DFT results

With PBEsol on HSE06 geometries, we obtain for Sc on Hf's site next to Zr on Hf's site in monoclinic HfO2 (P21/c) (charge 0, spin 1/2, about C1 symmetry, nucleus: Hf with 7 O at 2.04 to 2.23 Å, 2.23 Å from the atom with the most spin) a spin-up minus spin-down electron count in the atom's Voronoi cell of -0.009 electrons.